## α-cristobalite SiO2(101) with 4.9 single silanols per nm², reaction O-H* + AlMe2Cl → O-AlMe2* + HCl (first ligand exchange), 1.63 nm² cell
HSE06-D3(BJ)//r2SCAN+rVV10 results
remark: r2SCAN+rVV10 missed its lab check on barriers
activation barrier (largest rise from a minimum to a saddle): 0.69 eV
transition-state energy (relative to the separated reactants): -0.78 eV
reverse barrier (from an intermediate): 0.57 eV
overall barrier (largest rise from any state to a later one, desorption included): 0.72 eV